When Na3VAs2Cl2 (space group Fmm2, No. 42) (at 1 gigapascals) is calculated with vdW-DF-cx, the computed energy band gap is 0.30 eV.

When BaSrHf2O6 (space group P4/mmm) is calculated with PBE, the computed energy band gap is 3.66 eV.

When LaBi3O8 (space group Cm, No. 8) is calculated with HSE06@PBE, the computed energy band gap is 1.69 eV.

We ran PBE0@PBE on GeSi2O6 (space group C222, No. 21) and found that its computed energy band gap is 7.18 eV.

We ran TASK on HfTiZr2O8 (space group I-42m) and found that its computed energy band gap is 4.28 eV.

When SrZnPF (space group P4/nmm, No. 129) is calculated with PBE, the computed energy band gap is 0.89 eV.

We ran BLYP on Mg2SO (space group P4/mmm, No. 123) (-1% isotropic strain within the (001) plane) and found that its computed energy band gap is 3.04 eV.

When α-Ga2O3 (space group R-3c) (-1% biaxial strain in the (0001) plane) is calculated with LDA, the computed energy band gap is 2.81 eV. In experiments on unstrained Ga2O3 (α, corundum, R-3c), the band gap is 5.1 eV.

We ran HSE06 on ScBN2 (space group P3m1, No. 156) and found that its computed energy band gap is 2.45 eV.

When Ba2TiSiO6 (space group Fm-3m, No. 225) is calculated with r2SCAN+D3(BJ), the computed energy band gap is 2.65 eV.

When ordered InSe0.5S0.5 (space group P63mc, No. 186) (at 1 gigapascals) is calculated with HSE06@PBE, the computed energy band gap is 1.26 eV.

We ran PBE on ordered Zr0.25Ti0.75Si2 (space group C222, No. 21) (+1.5% isotropic strain within the (001) plane) and found that its computed energy band gap is 0.00 eV.

When ordered PbHf0.5Zr0.5O3 (space group P4/mmm, No. 123) is calculated with PBEsol, the computed energy band gap is 2.24 eV.

We ran PBEsol on Hf3GeO8 (space group Pm-3m) and found that its computed energy band gap is 0.00 eV.

We ran PBE0 on anatase TiO2 (space group I41/amd, No. 141) (under biaxial strain of +2.4% in the (001) plane, other dimensions fixed) and found that its computed energy band gap is 4.19 eV. Experiment gives unstrained TiO2 (anatase, I41/amd) a band gap of 3.2 eV (bulk value).

We ran HSE06 on ordered HgS0.5Te0.5 (space group P4/mmm, No. 123) and found that its computed energy band gap is 0.00 eV.

We ran HSE06@PBE on Rb2Na2PBr (space group P4mm, No. 99) and found that its computed energy band gap is 0.84 eV.

When Li3OCl (space group Pm-3m, No. 221) is calculated with PBE0, the computed energy band gap is 7.24 eV.

We ran PBE on PdNi3Ge2Si2 (space group Pm, No. 6) (+0.75% isotropic strain within the (010) plane) and found that its computed energy band gap is 0.00 eV.

We ran revTPSS on Al2O3 (space group Fdd2, No. 43) and found that its computed energy band gap is 4.40 eV. Experimentally, Al2O3 (sapphire, R-3c) has a band gap of 9.0 eV.

When Cd4SSeTe2 (space group P3m1) (+1.5% biaxial strain in the (0001) plane, other dimensions held) is calculated with HSE06@PBE, the computed energy band gap is 0.82 eV.

When ordered AlIn0.5Ga0.5O3 (space group P-6m2, No. 187) is calculated with MS2, the computed energy band gap is 1.99 eV.

When AlBN2 (space group P3m1, No. 156) (-1.2% isotropic strain within the (0001) plane) is calculated with GW (G0W0@PBE), the computed energy band gap is 5.42 eV.

When ordered In0.25Sc0.25Al0.5N (space group Pm, No. 6) (keeping the InGaAl2N4 lattice) is calculated with PBEsol, the computed energy band gap is 2.22 eV.

We ran GW (G0W0@PBEsol) on AlNbO4 (space group P-4m2, No. 115) and found that its computed energy band gap is 3.62 eV.

We ran WC on PtNiGeSi (space group Pm) (at 15 GPa) and found that its computed energy band gap is 0.00 eV.

When a 2D form of GeSc2Se2Te2 is calculated with PW91, the computed energy band gap is 0.41 eV.

We ran PBE on Au4VO4 (space group I-42m, No. 121) (+3% [001] uniaxial strain) and found that its computed energy band gap is 0.00 eV.

We ran PBEsol on La2CuVO6 (space group P4/mmm) and found that its computed energy band gap is 0.00 eV.

When WAl5 (space group P6322, No. 182) (+1.6% [0001] uniaxial strain) is calculated with PBEsol, the computed energy band gap is 0.00 eV.

When Pb6S3SeTe2 (space group P2/m, No. 10) (+1.5% isotropic strain within the (001) plane) is calculated with PBEsol, the computed energy band gap is 0.24 eV.

When Sb2PI (space group P3m1, No. 156) (at 1.5 gigapascals) is calculated with r2SCAN+D3(BJ), the computed energy band gap is 0.00 eV.